{"formula": "substitutional As at a Si site of the coincidence interface joining Si-terminated NiSi2(111) to Ti-terminated TiN(111)", "case": "one solute atom per 0.88 nm², matched at 7:12 surface cells, rotated by 10.9°, TiN strained by -2.8% and -2.8%", "xc": "r2SCAN", "remark": "not checked against measurements; an idealized interface, with no sites tried inside the TiN", "solute segregation energy to the energetically preferred site from a substitutional site in bulk NiSi2 (negative if bound) [eV]": -0.75}